Compound & Symmetry & System & Method & Calculated Eg (direct) [eV] \\
\hline
Cs4MgAs2Cl12 & R-3m & - & HSE06@PBE & 4.163 \\
NaMgSb & P4/nmm & - & DFT-PBE & 1.131 \\
Cd2ZnS2Se & I-4m2 & (001) plane strained biaxially by +1% & DFT (LDA) & 0.821 \\
anti-Ruddlesden-Popper Ca4P2O & - & (110) plane strained biaxially by +0.75% & GLLB-SC & 3.063 \\